{"compound": "Co2ZnC", "space_group": "R-3m", "method": "DFT (r2SCAN)", "states at the Fermi level [per eV per atom]": 0.37}
{"compound": "Mn4RhPd3", "space_group": "Pmmm", "method": "DFT (r2SCAN)", "states at the Fermi level [per eV per atom]": 0.37}
{"compound": "Ba2TaS4", "space_group": "I4/mmm", "method": "r2SCAN+rVV10", "states at the Fermi level [per eV per atom]": 0.28}
{"compound": "Ba8PdIn2", "space_group": "C2/m", "method": "DFT (r2SCAN)", "states at the Fermi level [per eV per atom]": 0.42}
{"compound": "Mg9Sn5", "space_group": "R-3", "method": "DFT (r2SCAN)", "states at the Fermi level [per eV per atom]": 0.005}
{"compound": "Co2MnGe", "space_group": "Fm-3m", "method": "DFT (r2SCAN)", "states at the Fermi level [per eV per atom]": 0.31}
{"compound": "YPd4", "space_group": "Imma", "method": "DFT (r2SCAN)", "states at the Fermi level [per eV per atom]": 0.51}
{"compound": "ScZr2SnC", "space_group": "P4/mmm", "method": "DFT (r2SCAN)", "states at the Fermi level [per eV per atom]": 0.62}
{"compound": "TiRhGe", "space_group": "Ima2", "method": "DFT (r2SCAN)", "states at the Fermi level [per eV per atom]": 0.66}
{"compound": "Y12Pd6In", "space_group": "Im-3", "method": "DFT (r2SCAN)", "states at the Fermi level [per eV per atom]": 0.81}
{"compound": "Ba2Pt6ZnSn", "space_group": "C2/m", "method": "DFT (r2SCAN)", "states at the Fermi level [per eV per atom]": 0.27}
{"compound": "SrPdAs", "space_group": "I41md", "method": "DFT (r2SCAN)", "states at the Fermi level [per eV per atom]": 0.39}